1. ferroelectric t-KNbO3(001) (P4mm) between (001)-oriented aluminum plates with no voltage across them, 16 cation planes thick, ending in NbO2 below and KO above, fcc Al strained to fit the film, abrupt single-domain model: r²SCAN+rVV10 (remark: not checked against measurements) lower principal strain of the electrode to fit the film (positive if tensile) -0.4 %, higher principal strain of the electrode to fit the film (positive if tensile) -0.4 %
2. Cr(110)/wz-AlN(0001)/Cr(110) heterostructure under short-circuit conditions, thickness 8 cation planes, bcc-Cr strained in plane to the ferroelectric, atomically sharp interfaces, monodomain: r²SCAN+rVV10 (remark: not checked against measurements) lower principal strain of the electrode to fit the film (positive if tensile) -3.5 %, higher principal strain of the electrode to fit the film (positive if tensile) 2.3 %
3. a shorted capacitor of polar (Pca21) Hf0.5Zr0.5O2 (001) between Mo(110) electrodes, 8 cation planes thick, ordered alloy, at +2% biaxial strain, bcc Mo strained to fit the film, abrupt single-domain model, polarization counted from cubic fluorite: r²SCAN+rVV10 (remark: not checked against measurements) lower principal strain of the electrode to fit the film (positive if tensile) 2.7 %, higher principal strain of the electrode to fit the film (positive if tensile) 4.6 %
4. KNbO3(001) thin-film capacitor (polar tetragonal P4mm phase) with TiC(001) electrodes at zero bias (short circuit), 17 cation planes thick, ending in NbO2, rock-salt TiC strained to fit the film, abrupt single-domain model: r²SCAN+rVV10 (remark: not checked against measurements) lower principal strain of the electrode to fit the film (positive if tensile) -8.1 %, higher principal strain of the electrode to fit the film (positive if tensile) -8.1 %
5. short-circuited TaN(111)/Pca2_1-Hf0.5Zr0.5O2(001)/TaN(111) heterostructure with each electrode terminated by its Ta plane, ordered alloy, 4 cation layers thick, TaN (NaCl structure) strained to the film's in-plane lattice, single-domain state, abrupt interfaces, polarization zero at cubic fluorite: r²SCAN+rVV10 (remark: not checked against measurements) lower principal strain of the electrode to fit the film (positive if tensile) -2.6 %, higher principal strain of the electrode to fit the film (positive if tensile) -2.4 %
6. slab of Pca2_1 Hf0.5Zr0.5O2(001) in contact on both sides with the Co face of short-circuited CoSi2(001) electrodes, ordered alloy slab spanning 8 cation planes, fluorite-phase CoSi2 constrained to the film's in-plane lattice, one domain, abrupt interfaces, polarization defined against cubic fluorite: r²SCAN+rVV10 (remark: not checked against measurements) lower principal strain of the electrode to fit the film (positive if tensile) -5.1 %, higher principal strain of the electrode to fit the film (positive if tensile) -1.2 %
7. wurtzite Al0.67Sc0.33N(0001) film sandwiched between Rh-terminated RhAl(001) electrodes under short-circuit conditions, single-domain ordered alloy film of 8 cation planes, less abundant cation in zigzag chains, atomically sharp contacts to CsCl-type RhAl strained to the film: r²SCAN+rVV10 (remark: not checked against measurements) lower principal strain of the electrode to fit the film (positive if tensile) -5.3 %, higher principal strain of the electrode to fit the film (positive if tensile) -1.1 %
8. polar o-phase (Pca21) Hf0.5Zr0.5O2 (001) layer between two grounded W (001) contacts, 8 cation layers, ordered cation arrangement, mismatch taken up by straining the bcc W, abrupt interfaces, no domain walls, P = 0 taken at cubic fluorite: r²SCAN+rVV10 (remark: not checked against measurements) lower principal strain of the electrode to fit the film (positive if tensile) 1.0 %, higher principal strain of the electrode to fit the film (positive if tensile) 5.2 %
9. ferroelectric t-PbTiO3(001) (P4mm) between (001)-oriented copper plates with no voltage across them, 17 cation planes thick, ending in PbO, fcc Cu strained to fit the film, abrupt single-domain model: r²SCAN+rVV10 (remark: not checked against measurements) lower principal strain of the electrode to fit the film (positive if tensile) 8.7 %, higher principal strain of the electrode to fit the film (positive if tensile) 8.7 %
10. short-circuited SrRuO3/PbTiO3/SrRuO3 (001) capacitor with a tetragonal P4mm film and SrO-terminated electrodes, 9 cation planes with TiO2 outermost, SrRuO3 (Pm-3m perovskite) strained to the film's in-plane cell, sharp-interface monodomain model: r²SCAN+rVV10 (remark: not checked against measurements) lower principal strain of the electrode to fit the film (positive if tensile) -1.0 %, higher principal strain of the electrode to fit the film (positive if tensile) -1.0 %
11. a shorted capacitor of tetragonal (P42/nmc) HfO2 (100) between Ti-ended TiN(111) electrodes, 8 cation planes thick, clamped to the polar phase's lattice, pseudocubic indices, fourfold axis in the plane along the polar phase's long axis, rock-salt TiN strained to fit the film, abrupt single-domain model: r²SCAN+rVV10 (remark: not checked against measurements) lower principal strain of the electrode to fit the film (positive if tensile) 0.7 %, higher principal strain of the electrode to fit the film (positive if tensile) 1.0 %
12. wurtzite AlN(0001) film sandwiched between Al-terminated CoAl(001) electrodes under short-circuit conditions, 8 cation layers thick, CsCl-type CoAl strained to match the film, abrupt interfaces, single domain: r²SCAN+rVV10 (remark: not checked against measurements) lower principal strain of the electrode to fit the film (positive if tensile) -4.7 %, higher principal strain of the electrode to fit the film (positive if tensile) -3.7 %